Simulation summary

DD-RSH-CAM predicts that alpha-lithium aluminate [R$\bar{3}$m, #166] has a calculated excess of the least direct gap over the band gap by DD-RSH-CAM of 0.08 eV.

DD-RSH-CAM with spin-orbit coupling gives K$_2$Ba$_3$Hf$_2$O$_5$ClF$_5$ [P4/nmm, #129] a calculated excess of the least direct gap over the band gap by DD-RSH-CAM of 0.44 eV.

DD-RSH-CAM with spin-orbit coupling predicts that MgInAlSiO$_6$ [P2$_1$, #4] has a calculated excess of the least direct gap over the band gap by DD-RSH-CAM of 0.00 eV.

DD-RSH-CAM with spin-orbit coupling predicts that Sc$_4$Se$_3$SCl$_4$ [Pm, #6] has a calculated excess of the least direct gap over the band gap by DD-RSH-CAM of 0.02 eV.

DD-RSH-CAM with spin-orbit coupling gives Cd$_3$I$_5$ [C2/m, #12] a calculated excess of the least direct gap over the band gap by DD-RSH-CAM of 0.11 eV.

DD-RSH-CAM with spin-orbit coupling gives RbAgZrSeS$_2$ [Pnma, #62] a calculated excess of the least direct gap over the band gap by DD-RSH-CAM of 0.03 eV.

DD-RSH-CAM with spin-orbit coupling gives CuSi$_2$N$_3$ [Cmc2$_1$, #36] a calculated excess of the least direct gap over the band gap by DD-RSH-CAM of 0.30 eV.

DD-RSH-CAM with spin-orbit coupling predicts that K$_8$Tl$_3$MgNbO$_3$F$_{12}$ [I4mm, #107] has a calculated excess of the least direct gap over the band gap by DD-RSH-CAM of 1.16 eV.

DD-RSH-CAM with spin-orbit coupling gives CuInTe$_2$ (copper indium telluride) [I$\bar{4}$2d, #122] a calculated excess of the least direct gap over the band gap by DD-RSH-CAM of 0.00 eV.

DD-RSH-CAM gives bixbyite dysprosium oxide (remark: 4f levels left out) a calculated excess of the least direct gap over the band gap by DD-RSH-CAM of 0.03 eV.

DD-RSH-CAM with spin-orbit coupling predicts that Ba4Hf4O11(O2) [Immm] has a calculated excess of the least direct gap over the band gap by DD-RSH-CAM of 0.09 eV.

DD-RSH-CAM with spin-orbit coupling predicts that beta-GeSe2 [P21/c] has a calculated excess of the least direct gap over the band gap by DD-RSH-CAM of 0.00 eV.

DD-RSH-CAM with spin-orbit coupling predicts that ordered In$_{1.5}$Ga$_{0.5}$O$_3$ [Ia$\bar{3}$, #206] has a calculated excess of the least direct gap over the band gap by DD-RSH-CAM of 0.08 eV.

DD-RSH-CAM with spin-orbit coupling predicts that Sr$_4$GeTe$_2$ [I$\bar{4}$2d, #122] has a calculated excess of the least direct gap over the band gap by DD-RSH-CAM of 0.05 eV.

DD-RSH-CAM gives SmZrO$_2$N [Pmn2$_1$, #31] (remark: 4f levels left out) a calculated excess of the least direct gap over the band gap by DD-RSH-CAM of 0.06 eV.

DD-RSH-CAM with spin-orbit coupling gives GeSiB5 [P21/c] a calculated excess of the least direct gap over the band gap by DD-RSH-CAM of 0.16 eV.